compound	space group	method	result
C8H8N4S	P-1	r2SCAN+rVV10 shifted to the HSE06 gap	refractive index in the long-wavelength limit 1.92; optical permittivity ε_opt 3.68; refractive index at 589 nm 2.00; long-wavelength birefringence 0.565; Δn(589 nm) 0.674; V_d 14
C13H20Cl2N2Ru	No. 9	r2SCAN+rVV10 shifted to the HSE06 gap	refractive index in the long-wavelength limit 1.77; optical permittivity ε_opt 3.14; refractive index at 589 nm 1.81; long-wavelength birefringence 0.042; Δn(589 nm) 0.041; V_d 33
Mg2NiTa2O8	No. 15	r2SCAN+U shifted to the HSE06 gap	refractive index in the long-wavelength limit 1.99; optical permittivity ε_opt 3.97; refractive index at 589 nm 2.03; long-wavelength birefringence 0.040; Δn(589 nm) 0.042; V_d 38
C11H22N2S4	P21	r2SCAN+rVV10 shifted to the HSE06 gap	refractive index in the long-wavelength limit 1.79; optical permittivity ε_opt 3.19; refractive index at 589 nm 1.83; long-wavelength birefringence 0.224; Δn(589 nm) 0.261; V_d 23
C8H5F3N2O	No. 2	r2SCAN+rVV10 shifted to the HSE06 gap	refractive index in the long-wavelength limit 1.76; optical permittivity ε_opt 3.11; refractive index at 589 nm 1.84; long-wavelength birefringence 0.544; Δn(589 nm) 0.676; direct-transition absorption onset at α = 1 × 10⁴ cm⁻¹ 3.43 eV
C5H4O2N2	No. 11	r2SCAN+rVV10 shifted to the HSE06 gap	refractive index in the long-wavelength limit 1.74; optical permittivity ε_opt 3.03; refractive index at 589 nm 1.78; long-wavelength birefringence 0.396; Δn(589 nm) 0.427; V_d 29
FrIn3Cl8	No. 164	r2SCAN+rVV10 shifted to the HSE06 gap	refractive index in the long-wavelength limit 1.65; optical permittivity ε_opt 2.73; refractive index at 589 nm 1.70; long-wavelength birefringence 0.056; Δn(589 nm) 0.070; V_d 18
KSrInAs2	C2/m	r2SCAN+rVV10 shifted to the HSE06 gap	refractive index in the long-wavelength limit 2.93; optical permittivity ε_opt 8.59; refractive index at 589 nm 3.20; long-wavelength birefringence 0.296; Δn(589 nm) 0.197; direct-transition absorption onset at α = 1 × 10⁴ cm⁻¹ 0.87 eV
Li4BiInO6	No. 5	r2SCAN shifted to the HSE06 gap	refractive index in the long-wavelength limit 1.95; optical permittivity ε_opt 3.79; refractive index at 589 nm 2.00; long-wavelength birefringence 0.027; Δn(589 nm) 0.025; V_d 23
Mg2InCr3S8	No. 166	r2SCAN shifted to the HSE06 gap	refractive index in the long-wavelength limit 2.56; optical permittivity ε_opt 6.53; refractive index at 589 nm 2.77; long-wavelength birefringence 0.049; Δn(589 nm) 0.078; direct-transition absorption onset at α = 1 × 10⁴ cm⁻¹ 2.80 eV
Tl2NiAsF6	No. 2	r2SCAN+U shifted to the HSE06 gap	refractive index in the long-wavelength limit 1.93; optical permittivity ε_opt 3.73; refractive index at 589 nm 2.09; long-wavelength birefringence 0.141; Δn(589 nm) 0.368; direct-transition absorption onset at α = 1 × 10⁴ cm⁻¹ 2.20 eV
YAgTeSe	No. 35	r2SCAN+rVV10 shifted to the HSE06 gap	refractive index in the long-wavelength limit 2.95; optical permittivity ε_opt 8.70; refractive index at 589 nm 3.49; long-wavelength birefringence 0.078; Δn(589 nm) 0.180; direct-transition absorption onset at α = 1 × 10⁴ cm⁻¹ 1.90 eV
Rb3TaPo2S2	No. 42	r2SCAN shifted to the HSE06 gap + spin-orbit coupling	refractive index in the long-wavelength limit 2.21; optical permittivity ε_opt 4.88; refractive index at 589 nm 2.59; long-wavelength birefringence 0.222; Δn(589 nm) 0.651; direct-transition absorption onset at α = 1 × 10⁴ cm⁻¹ 1.91 eV
NaSbTe2	R-3m	r2SCAN+rVV10 shifted to the HSE06 gap	refractive index in the long-wavelength limit 3.91; optical permittivity ε_opt 15.3; refractive index at 589 nm 5.55; long-wavelength birefringence 0.549; Δn(589 nm) 1.818; direct-transition absorption onset at α = 1 × 10⁴ cm⁻¹ 1.52 eV
RbTlFeCl4	No. 2	r2SCAN+U+rVV10 shifted to the HSE06 gap	refractive index in the long-wavelength limit 1.79; optical permittivity ε_opt 3.21; refractive index at 589 nm 1.83; long-wavelength birefringence 0.035; Δn(589 nm) 0.039; V_d 29
NaSrYH6	P3	r2SCAN shifted to the HSE06 gap	refractive index in the long-wavelength limit 1.93; optical permittivity ε_opt 3.73; refractive index at 589 nm 2.00; long-wavelength birefringence 0.020; Δn(589 nm) 0.018; V_d 20